Calculated properties

r2SCAN with spin-orbit coupling gives Ba8 Bi4 Ir1 O20 Rh3 [P1] a r²SCAN spin-splitting energy ΔE at the VBM of 56 meV, a r²SCAN spin-splitting energy ΔE at the CBM of 34 meV, a linear spin-splitting coefficient at the conduction band minimum (r2SCAN) of 0.32 eV Å, a Rashba contribution to the spin texture at the conduction band edge (r2SCAN) of 73 % and a proportion of conduction band edge spin polarization along one axis, r2SCAN meta-GGA of 82 %. r2SCAN with spin-orbit coupling gives LiAsTeO6 [P42nm] a r²SCAN spin-splitting energy ΔE at the VBM of 0.000 meV, a r²SCAN linear spin-splitting constant α<sub>VBM</sub> of 0.00 eV Å, a Rashba character of the spin texture around the valence band maximum in r²SCAN of 0.00 %, a r²SCAN spin-splitting energy ΔE at the CBM of 0.000 meV and a linear spin-splitting coefficient at the conduction band minimum (r2SCAN) of 0.01 eV Å. r2SCAN with spin-orbit coupling gives Ge14 Mg13 P1 Sb27 Zn1 [P1] a r²SCAN spin-splitting energy ΔE at the VBM of 7 meV, a r²SCAN linear spin-splitting constant α<sub>VBM</sub> of 0.36 eV Å, a Rashba character of the spin texture around the valence band maximum in r²SCAN of 4 %, a single-axis spin fraction at the valence band edge in r²SCAN of 59 % and a r²SCAN-calculated overall uniaxial share of spin polarisation at the valence band edge of 54 %. r2SCAN with spin-orbit coupling gives F9 K8 O6 Ta2 Tl3 [I4mm] a r²SCAN spin-splitting energy ΔE at the VBM of 0.000 meV, a r²SCAN linear spin-splitting constant α<sub>VBM</sub> of 0.08 eV Å, a Rashba character of the spin texture around the valence band maximum in r²SCAN of 77 %, a single-axis spin fraction at the valence band edge in r²SCAN of 92 % and a r²SCAN-calculated overall uniaxial share of spin polarisation at the valence band edge of 50 %.